barium calcium tungstate (I4/m, No. 87), (101) surface, outermost layer half a plane of Ca, subsurface BaO, from the bulk band edges
functional: DFT (r2SCAN)
electron affinity (EA): 0.1 eV

K2MnF6 (Fm-3m), (110) surface, ending in 2 F over K2MnF2, from the bulk band edges
functional: hybrid DFT (HSE06)
electron affinity (EA): 4.5 eV

chalcopyrite-ordered InGaAs2, (101) surface, outermost layer half a plane of As, subsurface Ga, from the bulk band edges
functional: r2SCAN+rVV10
electron affinity (EA): 4.3 eV

Hf2Pd2InSb (I-42d, No. 122), (001) surface, outermost layer Hf2InSb, subsurface 2 Pd, from the bulk band edges
functional: hybrid DFT (HSE06)
electron affinity (EA): 3.8 eV